DFT results

crystal, symmetry, functional, remark, formation enthalpy [eV per atom]
InBiLa2O6, P-6m2, revPBE, doubtful: it includes the strain energy of another functional's geometry, -2.3